Simulation summary

- the gas-phase dissociative ionization e⁻ + MoF3Cl3 → MoF2Cl3 + F⁺ + 2 e⁻: B2GP-PLYP-D3(BJ)//ωB97X-D3(BJ) (remark: not checked against measurements) thermochemical threshold at 0 K 20.54 eV
- amorphous SiO2 with 4.1 OH per 100 Å² of surface, reaction MoF6 → MoF5* + F* at a full inhibitor layer of bis(dimethylamino)dimethylsilane (bound by SiMe2(NMe2)2 + H* → SiC4H12N* + C2H7N; 2.1 per nm²), less one molecule per cell,, cell footprint 1.45 nm²: rev-vdW-DF2//r2SCAN+rVV10 (remark: not checked against measurements; one patch of a glass that a learned potential made; the reference layer relaxed to a lower form; the slab has a lower form) apparent barrier (transition state vs. separated reactants) 1.41 eV
- interstitially incorporated Be in amorphous InGaZnO4, charge state q = +2, electron chemical potential at midgap, average over the cells' most stable sites: DD-PBE0 on r2SCAN geometries (remark: not checked against measurements; a learned potential made the glass) incorporation energy relative to an isolated Be atom -9.43 eV
- aluminum-doped Ga0.75Sc0.25N, hexagonal BN-like polymorph with planarity enforced, 8.33% cation-site doping, zero pressure, one Ga32Sc12Al4N48 SQS: HSE06 on r2SCAN+rVV10 geometries (remark: not checked against measurements) relative energy with respect to the wurtzite phase 261.1 meV per formula unit